| Formula | Space group | System | Theory | Remark | Result |
|---|---|---|---|---|---|
| low-cristobalite SiO2 (101) facet terminated by single silanols at 4.9/nm² | - | N atom (in C16H41N4Nb; bonded to H, 2 C and Nb; donating an H bond to O; N-C 1.48 to 1.50 Å, N-Nb 2.29 Å) of reacted Nb(NtBu)(NEt2)3 (turned into C16H41N4Nb (with H2 from the slab, on O)), coverage 0.61 per nm² | HSE06 ΔSCF on r2SCAN+rVV10 geometries | not checked against measurements; other products may be lower | core-level N 1s binding-energy shift (relative to N bonded to 2 C and Nb in gaseous Nb(NtBu)(NEt2)3, a mean over 3 such atoms) 2.17 eV |
| hydroxyl-covered α-Al2O3(1-102) bearing 4.1 bridging and 4.1 terminal OH per nm² | - | N atom (bonded to 2 H and C, and to Al of the surface; donating 2 H bonds to O) of intact adsorbed aniline, coverage 0.82 per nm² | r2SCAN on r2SCAN+rVV10 geometries | - | ground-state q_Bader(N) -1.48 e; Bader charge of N with the core hole (hole charge included) -1.39 e; ΔN_Bader of the adsorbate (core-hole state minus ground state, overestimates charge transfer) 0.17 |
| rearranged, initially bare monoclinic HfO2(001) surface at an adsorbed HBr coverage of 11.4 nm⁻² | - | removal of one surface atom as HfBr4(g), 1.05 nm² cell | RPBE//r2SCAN+rVV10 | not checked against measurements; a rebuilt layer, which a real surface needn't reach; an upper bound | energy cost of removal at the easiest site found, with any ligands abstracted from the surface 0.26 eV |
| silicon-doped GaP (F-43m) with a dopant concentration of 3.9×10²⁰ atoms/cm³ (1.56% of the gallium replaced) | - | periodic array of neutral dopants, at the undoped r2SCAN lattice, no spin-orbit coupling | r²SCAN | not checked against measurements | Fermi energy referenced to the CBM (RBA, dopant-free host, same electron density) 0.141 eV; N(E_F) of the undoped host with rigid bands filled to the same electron concentration 4.3e+21 per eV per cm³ |
| monoclinic Ga2O3 | - | pair made of a Ga self-interstitial and N on the O site (Ga_i–N_O), charge +1, spin 1/2, on the O site with 3 Ga at a mean 1.87 Å, about Cs symmetry, nucleus: Ga with 4 O at 1.85 to 2.14 Å and 1 Ga at 2.52 Å, part of the defect, 2.52 Å from the atom with the most spin | r2SCAN on HSE06 geometries | this charge is never the stable one | nuclear quadrupole coupling constant (NQCC) of gallium-69 -28.3 MHz; net spin within the atom's Voronoi cell 0.195 electrons |
| NiAl | Pm-3m, cubic | vacancy-assisted Ir migration, on Ni's site, paired with a vacancy of Ni | RPBE on r2SCAN geometries | not checked against measurements | binding energy of the solute–vacancy pair (positive values mean binding) 0.07 eV |
| gaseous RhCp(NCMe)⁺ | - | doublet, rearranged, cation of: (acetonitrile)(cyclopentadienyl)rhodium | ωB97X-D3(BJ) | - | stockholder (Hirshfeld) charge on Rh 0.47 e; unpaired spin population on rhodium from Hirshfeld analysis 0.70 |
| cubic SrTiO3 (Pm-3m) with Ta on 12.5% of the Ti sites (2.1×10²¹ cm⁻³) | - | periodic array of neutral dopants, at the undoped r2SCAN lattice, no spin-orbit coupling | TASK on r2SCAN geometries | the same calculation in HSE06 missed its lab check; forms that distort the whole host were lower | calculated change in E_g on adding as many electrons to the undoped host in jellium 0.203 eV; electron optical mass in the jellium-doped pure host at equal carrier density 0.807 mₑ; bare free-carrier plasmon energy of the impurity-free host with the same number of added electrons in jellium 1.89 eV |
| amorphous 4:1:1 indium-gallium-zinc oxide | - | In atom (bonded to 6 O; 2.75 Å from the defect) at an O vacancy (charge +2; the missing O was bonded to 3 In; nearest metals In at 2.3 Å, In at 2.5 Å, In at 2.8 Å, In at 3.0 Å and In at 3.1 Å) | HSE06 on r2SCAN geometries | such values missed their lab check, which had only other elements; a learned potential made the glass | nuclear quadrupole interaction constant C_Q(¹¹⁵In) -469 MHz |
| thermal ALD of RhAl on Al/Rh-terminated RhAl(110) from Rh(Me-amd)(CO)2, then AlCl3, then H2 | - | doses: 10 Pa for 2 s then 100 Pa for 10 s then 100 Pa for 10 s, with 5 s purges, Me-amd: N,N'-dimethylacetamidinate | a mean-field microkinetic model on r2SCAN+rVV10//rev-vdW-DF2 (worse than guessing on published processes) | this model missed its lab check; growth from the precursor alone may be false; the precursor already loosens a ligand as it lands; the model has no sink for the precursor's carbon, so any that stays limits growth; unlimited, CVD-like growth from an endless supply of gas, off the film's composition, with solid Al2O3 favoured | net Al growth per cycle at 100 °C 0.00 atoms/nm²; net Rh growth per cycle at 100 °C 1.2 atoms/nm²; net Al growth per cycle at 200 °C 0.074 atoms/nm²; net Rh growth per cycle at 200 °C 360 atoms/nm² |
| gaseous Fe(dmbd) | - | name: (2,3-dimethylbutadiene)iron | G0W0@ωB97X-D3(BJ)//ωB97X-D3(BJ) | not checked against measurements | BE of occupied level 13 (levels counted from the highest, degeneracies grouped) 12.2 eV; BE of occupied level 14 (levels counted from the highest, degeneracies grouped) 12.3 eV; BE of occupied level 15 (levels counted from the highest, degeneracies grouped) 12.3 eV; BE of occupied level 16 (levels counted from the highest, degeneracies grouped) 13.2 eV; BE of occupied level 17 (levels counted from the highest, degeneracies grouped) 13.3 eV; BE of occupied level 18 (levels counted from the highest, degeneracies grouped) 13.3 eV |
| WO3 (amorphous) | - | reaction W-O + HBr → W-Br + H-O of one molecule with one W-O bond, mean over 2 typical bonds | r2SCAN+rVV10 | barely checked against measurements; a learned potential made the glass; its cells are open ones, with large voids; probably about 0.2 eV too low, to judge by coupled cluster on molecules; the search is unsure in glasses with a metal; many such bonds gave no path; at some sites the attacked bond doesn't fully break | transition-state energy relative to the gas-phase molecule and pristine glass 0.37 eV |
| the reaction Rh(Me-amd)(CO)2* → Rh(Me-amd)(CO)* + CO* on Rh(111) precovered with 10.2 H per nm² | - | 1.57 nm² cell, Me-amd: N,N'-dimethylacetamidinate | harmonic transition-state theory on r2SCAN+rVV10//rev-vdW-DF2 | the same calculation in rev-vdW-DF2 missed its lab check on clean surfaces' barriers; the slab's lower magnetic state isn't used; may be too fast, as any rise to the separated fragments isn't counted | log10 of the unblocked reaction probability per gas-surface encounter at 300 °C (no blocking by the layer) 0.0 |
| amorphous Ga-Zn oxide (Ga:Zn = 1:5) | - | Zn atom (bonded to 4 O at 1.93 to 2.02 Å), defect-free, quenched sample 6 | HSE06 on r2SCAN geometries | such values missed their lab check; a learned potential made the glass | ⁶⁷Zn NMR quadrupolar coupling parameter C_Q 30.0 MHz |
| amorphous 1:3:2 indium-gallium-zinc oxide | - | O atom (neighbours Ga at 1.83 Å (which has 4 O), Ga at 1.89 Å (4 O), Zn at 2.18 Å (5 O), In at 2.50 Å (6 O); 3.86 Å from the defect) at an O vacancy (charge +2; the missing O was bonded to 3 Ga; nearest metals Ga at 1.9 Å, Ga at 2.1 Å, Ga at 2.4 Å, Ga at 3.3 Å and Ga at 3.3 Å) | r2SCAN ΔSCF | not checked against measurements; a learned potential made the glass; includes a lasting rearrangement of the glass; without the cell's charged background, about 0.2 eV higher per unit of positive charge | O 1s core-level binding energy shift relative to the O average in the defect-free film 0.76 eV |
| monoclinic ZrO2 | P2_1/c, monoclinic | pair made of N on the O site and Ga on the Zr site (N_O–Ga_Zr), charge +1, spin 1/2, on the O site with 3 Zr at a mean 2.09 Å, about C1 symmetry, nucleus: Zr with 6 O at 2.03 to 2.30 Å and 1 N at 2.23 Å, 2.23 Å from the atom with the most spin | HSE | this charge is never the stable one | ⁹¹Zr quadrupole coupling constant C_Q -53.2 MHz; EFG asymmetry (V_xx − V_yy)/V_zz 0.39; net spin within the atom's Voronoi cell -0.011 electrons; integrated s spin density inside the atomic PAW sphere -0.002 electrons; net p-electron spin within the atom's projector augmented-wave sphere -0.001 electrons; integrated d spin density inside the atomic PAW sphere -0.009 electrons |
| the reaction CO2* → CO* + O* on Ir(211) precovered with 9.1 O per nm² | - | 1.09 nm² cell | harmonic transition-state theory on RPBE//rev-vdW-DF2 | the layer has a lower arrangement that the search missed; the layer rearranges into a higher form than its reference, and a lower one may exist; the search may have missed a lower arrangement of the layer; the reactant is unbound in this method, so this means little | log10 k_fwd (s⁻¹) at 200 °C -12.0; log10 k_fwd (s⁻¹) at 300 °C -8.2; log10 k_fwd (s⁻¹) at 400 °C -5.5 |
| loss of CO from FeF2(CO)2 to give FeF2(CO) in the gas phase | - | - | CCSD(T)//ωB97X-D3(BJ) | not checked against measurements | bond dissociation energy at 0 K 0.50 eV |
| amorphous indium-gallium oxide (2:1 In:Ga) | - | O atom (bonded to 4 In; 3.98 Å from the defect) at interstitial H (charge +1; as a hydroxyl; nearest metals In at 2.3 Å, In at 2.5 Å, In at 2.8 Å, In at 2.8 Å and In at 2.8 Å) | HSE06 on r2SCAN geometries | such values missed their lab check; a learned potential made the glass | ¹⁷O quadrupolar coupling constant C_Q 1.29 MHz |
| monolayer SiGeTe2 in the SnS structure, Si and Te on top, Ge and Te at the bottom | - | relaxed from a polar start | LDA | not checked against measurements; another form is lower than the polar one | calculated E_gap 0.37 eV |
| Mo | Im-3m, cubic | brittle cleavage on a (100) plane containing an interstitial nitrogen layer, 2.52 N per nm² or 1 per 4 primitive cells of the plane, neutral cell, cut between atomic planes 1.58 Å apart | r²SCAN | r2SCAN probably overstates the clean faces' magnetism | largest site magnetic moment with the two halves pulled rigidly apart by 2.2 Å 0.75 Bohr magnetons; largest local moment μ_max in the unrelaxed, widely separated halves 0.70 Bohr magnetons |
| reaction SiH3CH3* → CH3* + SiH3* on Si-terminated MnP-type RhSi(011) (axes b < a < c) precovered with 8.8 Cl per nm² | - | 1.58 nm² cell | RPBE//rev-vdW-DF2 | the saddle has no imaginary mode on a rigid slab; it binds differently on the clean surface | TS energy shift, covered minus clean surface, gas-referenced 0.08 eV |
| missing sulfur atom with 2 added hydrogen atoms near the monolayer-WS2/amorphous-HfO2 interface | - | 1.5 Å into the monolayer WS2 from interface 1 | HSE06+D3(BJ) | one site in one model; its depth differs with its charge; not checked against measurements | total binding energy with respect to 2 isolated H atoms (positive = stable), with the charge state held at 0 5.70 eV |
| cubic diamond (C) | - | pair made of substitutional S and substitutional Al (S_C–Al_C), charge 0, spin 1/2, about Cs symmetry, nucleus: C with 4 C at 1.51 to 1.55 Å, 3.92 Å from the atom with the most spin, mean of 2 alike | HSE | - | ¹³C isotropic hyperfine parameter a_iso 30.3 MHz; ¹³C anisotropic hyperfine parameter b (A∥ = a + 2b) 1.88 MHz; net spin within the atom's Voronoi cell 0.021 electrons; integrated s spin density inside the atomic PAW sphere 0.004 electrons; net p-electron spin within the atom's projector augmented-wave sphere 0.008 electrons |